{"compound": "Rh thermal ALD on Rh(100) with Rh(acac)(CO)₂ as the precursor and O₂ as the co-reactant", "system": "doses: 10 Pa for 2 s then 100 Pa for 10 s, with 5 s purges, acac: acetylacetonate", "method": "a mean-field microkinetic model on RPBE//rev-vdW-DF2 (worse than guessing on published processes)", "remark": "this model missed its lab check; the model has no sink for the precursor's carbon, so any that stays limits growth; saturation is unsure, as dense layers rebuild the surface; self-limited growth", "net Rh GPC at 100 °C [atoms/nm²]": 0.69, "net Rh GPC at 200 °C [atoms/nm²]": 1.8, "net Rh GPC at 300 °C [atoms/nm²]": 1.8}
{"compound": "thermal ALD of RhSi on Si-terminated MnP-type RhSi(011) (axes b < a < c) from Rh(CH2CHCH2)(CO)2, then Si2H6", "system": "doses: 10 Pa for 2 s then 100 Pa for 10 s, with 5 s purges", "method": "a mean-field microkinetic model on r2SCAN+rVV10//rev-vdW-DF2 (worse than guessing on published processes)", "remark": "this model missed its lab check; growth from the precursor alone may be false; the model has no sink for the precursor's carbon, so any that stays limits growth; no growth of RhSi, with solid C favoured; that may be false, as this functional puts deposition too far uphill", "net Rh GPC at 200 °C [atoms/nm²]": 0.0061, "net Si GPC at 200 °C [atoms/nm²]": 0.0081}